r2SCAN+U predicts that titanium technetium oxide (TiTcO4) (space group No. 18) has a magnetic moment of 0.00 Bohr magnetons per atom.